free-standing HfO$_2$ slab (parent phase: tetragonal P42/nmc, orientation: (001), cation layers: 6), orientation given for a 3.6 × 3.6 × 5.2 Å bulk cell, excess oxygen bound as peroxide, 1 O per 25 Å² cell on each surface by r²SCAN on r²SCAN+rVV10 geometries (remark: not checked against measurements; it may have no barrier to the lower form; only metastable) -> surface energy (mean of both faces, relative to the crystal and free O2 at 0 K) 1.54 J/m², energy relative to the bulk monoclinic (P21/c) phase and free O2 at 0 K 555.9 meV per cation, energy change from the bare film (per O added as a peroxide, taking up O2, negative if favorable) 0.093 eV, magnitude of the difference between its faces' vacuum levels 0.11 eV